Computed values

Task: estimate the r2SCAN result for ordered CsAuZn₀.₅Hg₀.₅Te₂ (space group C222).
Answer: harmonic average of the effective mass of holes over crystal directions 0.606 m_0, maximum phonon frequency at Γ (simulation cell) 191.0 cm-1 and alloy formation enthalpy from the Cmme parent compounds CsAuHgTe₂ and CsAuZnTe₂ 3.127 meV/atom

Q: What does SevenNet-l3i5 (machine-learned potential) give for Sc4ZrCu (space group P4/mmm)?
A: The softest optical mode frequency at q = 0 (negative if unstable) is 65.34 cm-1.